Calculations on MgWO₄(110) [P2/c] with an InF₃(101̄4) [R3̄c] overlayer with r2SCAN+rVV10 yield a work of separation of 2.05 J/m^2, a d_min (film–substrate) of 1.90 Å and an interface dipole of 0.340 eV.